Computed values

## gas-phase dissociative electron attachment e⁻ + Bi(OMe)3 → Bi(OMe)2 + OCH3⁻
ωB97M-V//ωB97X-D3(BJ) results
remark: not checked against measurements
thermochemical threshold Eth(0 K): 1.26 eV

## B2 BeRh, orientation-averaged, single crystal, diffuse surface scattering (p = 0)
PBEsol + a Boltzmann size-effect model results
remark: not checked against measurements; its bulk resistivity comes from a calculation that missed its lab check
film resistivity ρ at t = 5 nm, T = 295 K: 11.0 μΩ·cm
film resistivity ρ at t = 10 nm, T = 295 K: 8.52 μΩ·cm
film resistivity ρ at t = 20 nm, T = 295 K: 7.18 μΩ·cm
film resistivity ρ at t = 50 nm, T = 295 K: 6.40 μΩ·cm

## the gas-phase dissociation POI → PO + I
B2GP-PLYP-D3(BJ)//ωB97X-D3(BJ) results
remark: not checked against measurements
0 K bond dissociation energy: 2.29 eV

## bare monoclinic HfO2(-111), C atom (in C6H16NSi; bonded to 3 H and C; one of 4 alike) of reacted SiH3(NiPr2) (split into C6H16NSi (on O) and H (on Hf)), coverage 0.76 per nm²
HSE06 ΔSCF on r²SCAN+rVV10 geometries results
remark: not checked against measurements; other products may be lower
C 1s core-level shift (CLS) from the line of C with bonds to 3 H and to C in gas-phase SiH3(NiPr2): -0.14 eV

## Si(110)–H surface, band of the Si-H stretch of SiH bonded to Ge and two Si (one mode per cell) at the reacting site after the step H* + H* → H2(g) (at two bonded surface atoms (Ge-H and Ge-H)), lateral cell size 1.3 nm²
r²SCAN+rVV10 results
remark: not checked against measurements; this method's intensities are noisy on Si and Ge, and weak ones by twofold or more; the product may have lower forms
surface-normal component of the infrared intensity per cell: 11 km/mol

## Na+Ga co-substituted rocksalt ZnO (cation-site fractions: 25% Na, 25% Ga), relaxed lattice parameters and positions (zero stress), one Zn24Na12Ga12O48 SQS, no configurational averaging
GGA-PBEsol results
remark: the same calculation in r2SCAN+rVV10 missed its lab check
total energy difference with respect to the wurtzite phase: 4.1 meV per formula unit

## gaseous GaCl(NH2)2, name: diamidochlorogallium
ωB97M-V//ωB97X-D3(BJ) results
remark: not checked against measurements
ionization energy (adiabatic): 9.33 eV
EA_ad: 0.40 eV
VDE of the anion: 1.82 eV

## sphalerite-structure Al0.83Sc0.17N:Ga (50 at.% of cations), relaxed lattice parameters and positions (zero stress), one Ga24Al16Sc8N48 SQS, no configurational averaging
GGA-PBEsol results
remark: not checked against measurements
total energy difference with respect to the wurtzite phase: 42.5 meV per formula unit